Formula; Case; Functional; Remark; Result
F_i in a-InGaZnO4; site occupied as fluoride at defect charge -1, F lying 2.03 and 2.06 Å from two Zn cations and 2.23 Å from one In, electron chemical potential at the CBM, ½F2 reference state; HSE06 (relaxed in HSE06); "a learned potential made the glass; not checked against measurements; one site in one model"; formation energy (charge -1) -3.57 eV
α-cristobalite SiO2(101) with 4.9 single silanols per nm²; recoil ejection of O from the surface, O atom 1.50 Å below the topmost atom, with 2 O-Si bonds to the surface, recoil along the outward surface normal, 1.63 nm² cell, 0 K; r²SCAN; on a coarse k-mesh that may miss the band edges; computed band gap of the slab (before the kick) 6.77 eV